Simulation summary

Calculations on wolframite-type InVO4 (+2% biaxial strain in the (100) plane) with r²SCAN yield a maximum first-shell bond length around indium of 2.306 angstrom and a lattice strain perpendicular to the (100) planes of -1.904 %.

With r²SCAN, we obtain for In2B2PAs3 (Cm) (+1.5% biaxial strain in the (010) plane) a maximum first-shell bond length around indium of 2.650 angstrom and a lattice strain perpendicular to the (010) planes of -0.855 %.

Calculations on In6S7 (No. 11) (+0.8% uniaxial strain along [010]) with r²SCAN yield a maximum first-shell bond length around indium of 3.104 angstrom and a mean transverse strain ε_trans of -0.235 %.

Calculations on In3Al2N4As (No. 44) with r²SCAN yield a maximum first-shell bond length around indium of 2.205 angstrom.

With r²SCAN, we obtain for In2Ga3As2Bi3 (No. 44) (-0.75% biaxial strain in the (001) plane) a maximum first-shell bond length around indium of 2.869 angstrom and a lattice strain perpendicular to the (001) planes of 0.764 %.

Calculations on Al2InAs3 (No. 36) with HSE06 yield a maximum first-shell bond length around indium of 2.641 angstrom.

With PBEsol, we obtain for Fe9Al8In4 (No. 1) a maximum first-shell bond length around indium of 3.335 angstrom.